Crystal & Space group & Case & Theory & Result \\
\hline
Pd4GaGe3 & Cm & - & DFT (r2SCAN) & formation energy -0.37 eV/atom \\
fcc Al & - & dilute Ag impurity & DFT (r2SCAN) & heat of solution of Ag on Al's site 0.23 eV; heat of solution of Ag on Al's site at saturation 0.31 eV; change of volume by one atom of Ag on Al's site 1.8 Å³; binding energy of Ag on Al's site with a vacancy 0.11 eV \\
Y2AgTl (1 1 1) & Fm-3m & - & DFT (r2SCAN) & work function 3.14 eV \\
ScHf2N3 (0001) & P-3m1 & - & the study of adsorption in HSE06 (starting from r2SCAN's structures) & adsorption energy of H by HSE06 -1.46 eV \\